Compound, Space group, Case, Method, Remark, Result
Hf2Se4Te2V, #156, on the lattice of Hf2SnSe4Te2, rVV10, -, lowest Γ-point phonon frequency excluding acoustic modes (imaginary reported as negative) 13.21 cm^-1
CuSbSiTe4, #82, -, DFT (PBEsol), -, E_form 0.06 eV/atom
ordered PtGeTe0.5S0.5, #4, -, DFT (PBEsol), -, cell volume per atom 18.7 Å³ per atom
AuGaIn2, #160, -, PET-OMAD-S (machine-learned potential), -, GH 7.16 GPa; polycrystalline Young's modulus (Hill) 20.61 GPa; elastic tensor component C11 68.68 GPa; elastic tensor component C12 53.72 GPa; elastic tensor component C13 48.82 GPa; elastic tensor component C33 70.14 GPa
Al4As3Bi2Ga, #160, -, HSE06 hybrid DFT, -, theoretical bandgap 0.24 eV
lithium niobite (LiNbO2), -, -, DFT (PBEsol), without LO-TO splitting, highest phonon wavenumber at q = 0 (without LO–TO splitting) 704 cm^-1
Ga2Pd2Sc, #164, -, revTPSS, -, cell volume per atom 17.3 Å³ per atom
W5Fe, P4/mmm, -, DFT-LDA, -, cell volume per atom 14.6 Å³ per atom
AsCl2PTe2, #6, -, DFT-LDA, -, cell volume per atom 24.3 Å³ per atom
ordered HgGa0.5Al0.5, #12, -, DFT (PBEsol), doubtful, mean Fermi velocity ⟨vF⟩ 11.49 10⁵ m/s
AuClCs2I2Rb2, #10, -, MGGAC, doubtful, hole effective mass (harmonic mean over directions) 2.216 m₀
BC4CuN4, #215, -, DFT (PBEsol), -, cell volume per atom 15.5 Å³ per atom
BGa4P4Sb, #160, at 9 GPa, PET-OMAD-S (machine-learned potential), without LO-TO splitting, highest phonon wavenumber at q = 0 (without LO–TO splitting) 595 cm^-1
Cr3Mo2WB6, C2, -, r2SCAN meta-GGA, -, lowest Γ-point phonon frequency excluding acoustic modes (imaginary reported as negative) 181.1 cm^-1
PPd2SnSr, #107, -, r2SCAN+SOC, -, DOS within ~0.2 eV of EF 0.415 states/eV per atom
N2NbY, #194, +3% biaxial strain in the (0001) plane, r2SCAN meta-GGA, -, out-of-plane strain normal to (0001) -1.352 %